Calculated properties

Calculations on Sm2(OH)3F3 (Pm) with vdW-DF-cx yield a heat of formation of -2.81 eV per atom.

Calculations on strontium silver silicide (SrAgSi) (P-6m2) with PBE yield a magnetic moment of 0.00 Bohr magnetons per atom.

With HSE06, we obtain for cesium bismuth iron oxide (CsBi<sub>2</sub>Fe<sub>2</sub>O<sub>7</sub>) (P312) an electronic band gap at the HSE06 level of 0.10 eV.

Calculations on sodium nickel aluminum oxide (NaNi<sub>2</sub>AlO<sub>6</sub>) (Cmcm) with r2SCAN+rVV10 yield a density of 4.00 g/cm³ and a cohesive energy of 4.90 eV per atom.